DFT results

According to WC, ZrRuSi2 in Pmc21 has a density of states within about 0.2 eV of the Fermi level of 0.470 states/eV per atom. At the AM05 level, B27 TiSi (uniaxially strained by -0.75% along [001]) shows a density of states within about 0.2 eV of the Fermi level of 0.288 states/eV per atom, an energy relative to the unstrained cell of 0.740 meV/atom and a uniaxial stress, positive in tension of -2.274 GPa. According to GGA-PBE, TiW2B6 in R-3m (on the lattice of TiMn2B6) has a density of states within about 0.2 eV of the Fermi level of 0.390 states/eV per atom. At the GGA-PBE level, ZrN in Fm-3m (on the lattice of TiN) shows a density of states within about 0.2 eV of the Fermi level of 0.264 states/eV per atom and a mean Fermi velocity of 12.01 10⁵ m/s. According to GGA-PBE, cubic Pt2BeSi in Fm-3m has a density of states within about 0.2 eV of the Fermi level of 0.447 states/eV per atom and a mean Fermi velocity of 7.282 10⁵ m/s. According to WC, Mg6AuPd in P4/mmm (remark: doubtful: the k-mesh, or the interpolation on it, may be too coarse) has a density of states within about 0.2 eV of the Fermi level of 0.290 states/eV per atom. At the rev-vdW-DF2 level, B2NAs in P-3m1 shows a density of states within about 0.2 eV of the Fermi level of 0.248 states/eV per atom. At the GGA-PBEsol level, hexagonal AlCu in P-6m2 (uniaxially strained by -1% along [1-100]) shows a density of states within about 0.2 eV of the Fermi level of 0.245 states/eV per atom, a mean Fermi velocity of 8.145 10⁵ m/s, an energy relative to the unstrained cell of 0.968 meV/atom and a uniaxial stress, positive in tension of -1.281 GPa.